Relaxed structures from a DFT study of Ti on Al's site next to Zn on Al's site in AlN (P63mc)

They can include metastable forms, forms that only their symmetry keeps from distorting, and reference structures, such as a clean host or a free molecule. Many lattices were held, and may come from another functional. Learned potentials proposed many of the starting structures, and made any amorphous part.

A supercell with the defect (78 Al, 80 N, 1 Ti and 1 Zn atoms, charge +1, net moment 1 μB), relaxed in HSE06:
160
Lattice="-12.4285 0 0 6.2142 -5.3817 9.9579 -1.5536 13.4542 0" pbc="T T T"
Al -12.434 1.798 0.001
Al -6.212 1.799 0.003
Al -3.109 1.794 0
Al -10.881 4.488 0.002
Al -7.763 4.488 0.002
Al -9.321 7.176 0
Al -9.322 12.552 0.003
N -10.867 -0.89 1.897
N -7.768 -0.893 1.898
N -4.672 -0.887 1.893
N -1.548 -0.893 1.894
N -9.32 1.795 1.896
N -6.221 1.794 1.898
N -3.108 1.79 1.9
N 0.005 1.791 1.898
N -10.873 4.483 1.901
N -7.77 4.482 1.899
N -4.664 4.472 1.899
N -1.55 4.471 1.898
N -3.105 7.131 1.886
N -9.32 7.177 1.901
N -6.216 7.167 1.895
N 0.001 7.174 1.901
N -10.868 9.872 1.894
N -7.779 9.873 1.893
N -4.694 9.886 1.911
N -1.517 9.885 1.885
Al -10.869 0.904 2.491
Al -7.77 0.899 2.493
Al -4.667 0.906 2.492
Al -1.551 0.907 2.491
Al -9.321 3.586 2.493
Al -6.222 3.583 2.492
Al -3.107 3.581 2.49
Al 0.007 3.581 2.491
Al -4.689 6.247 2.494
Al -1.523 6.245 2.497
Al -10.867 6.274 2.492
Al -7.776 6.271 2.494
Al -9.323 8.97 2.492
Al -6.263 8.95 2.498
Ti -3.093 8.961 2.453
Al 0.041 8.959 2.497
Al -10.87 11.664 2.49
Al -7.771 11.665 2.491
Al -4.67 11.715 2.498
Al -1.542 11.7 2.494
N -3.004 8.908 4.338
N -9.321 -1.792 4.389
N -6.215 -1.792 4.391
N 0.004 -1.79 4.386
N -3.103 -1.671 4.379
N -7.771 0.899 4.393
N -4.671 0.917 4.389
N -1.541 0.917 4.389
N 1.557 0.898 4.392
N -9.325 3.582 4.394
N -6.22 3.591 4.392
N -3.106 3.588 4.389
N 0.009 3.588 4.391
N -7.779 6.259 4.393
N -4.662 6.273 4.387
N -1.541 6.259 4.388
N 1.555 6.276 4.392
N -6.314 8.905 4.379
N -9.335 8.969 4.389
N 0.017 8.968 4.387
Zn -4.691 9.885 4.847
Al -7.768 -0.895 4.979
Al -4.673 -0.874 4.981
Al -1.542 -0.871 4.982
Al 1.561 -0.892 4.98
Al -9.322 1.792 4.985
Al -6.22 1.799 4.98
Al -3.107 1.794 4.976
Al 0.008 1.8 4.98
Al -7.776 4.475 4.984
Al -4.662 4.474 4.979
Al -1.547 4.468 4.98
Al 1.557 4.484 4.983
Al -3.096 7.13 4.978
Al -9.322 7.176 4.977
Al -6.229 7.153 4.981
Al 0.006 7.171 4.979
Al -7.788 9.867 4.981
Al -1.513 9.879 4.979
Al 1.56 9.871 4.982
N -6.226 -3.585 6.881
N 0.005 -3.587 6.869
N 3.105 -3.585 6.879
N -7.769 -0.898 6.88
N -4.669 -0.886 6.881
N -1.546 -0.887 6.88
N 1.553 -0.899 6.878
N -6.217 1.796 6.881
N -3.107 1.793 6.878
N 0.004 1.796 6.881
N 3.106 1.793 6.892
N -7.772 4.479 6.891
N -4.66 4.484 6.878
N -1.552 4.48 6.88
N 1.555 4.485 6.89
N -9.323 7.178 6.881
N -6.218 7.164 6.88
N -3.104 7.168 6.869
N -0.001 7.177 6.879
N -3.112 -3.584 7.054
Al -6.217 -1.791 7.47
Al 0.001 -1.79 7.469
Al 3.107 -1.792 7.469
Al -3.109 -1.728 7.474
Al -7.764 0.894 7.464
Al -4.664 0.908 7.469
Al -1.55 0.908 7.468
Al 1.55 0.893 7.465
Al -6.211 3.586 7.464
Al -3.107 3.585 7.466
Al 0 3.586 7.468
Al 3.104 3.585 7.472
Al -7.775 6.275 7.463
Al -4.662 6.274 7.468
Al -1.547 6.269 7.466
Al 1.553 6.283 7.465
Al -6.27 8.94 7.473
Al -3.056 8.939 7.473
Al 0.008 8.97 7.468
Al 3.097 8.972 7.469
N -4.662 -4.484 9.368
N -1.555 -4.485 9.365
N 1.55 -4.481 9.365
N 4.659 -4.482 9.368
N -6.213 -1.793 9.368
N -3.108 -1.79 9.369
N -0.002 -1.795 9.366
N 3.107 -1.794 9.369
N -4.66 0.899 9.37
N -1.555 0.897 9.368
N 1.549 0.891 9.368
N 4.665 0.893 9.369
N -6.21 3.587 9.367
N -3.107 3.587 9.365
N -0.003 3.587 9.372
N 3.104 3.588 9.399
N -7.767 6.284 9.366
N -4.659 6.279 9.366
N -1.556 6.28 9.364
N 1.551 6.284 9.371
Al 3.107 1.772 9.918
Al 1.536 4.496 9.933
Al 4.677 4.494 9.918
Al -3.109 -3.585 9.957
Al 1.552 -0.905 9.956
Al 4.661 -0.904 9.955
Al -6.211 1.792 9.955
Al -0.004 1.79 9.953
Al -4.655 4.485 9.953
Al -1.56 4.486 9.953
Al -6.209 7.174 9.956
Al -0.007 7.182 9.954
Al 3.107 7.182 9.952
